First-principles data

formula; symmetry; system; theory; result
thortveitite (scandium disilicate); No. 12; -; DFT-PBEsol; mean distance from Sc to its 6 nearest neighbours 2.117 Å
ScZnAlO4; No. 74; neutral Zn-on-Sc antisite (Zn_Sc), 28-atom cell, from the pure elements; DFT (LDA); formation energy 6.84 eV